Calculated properties

Calculations on Al₂B₂N₃As (space group P6̄m2) with rev-vdW-DF2 yield a volume of 15.8 Å3/atom.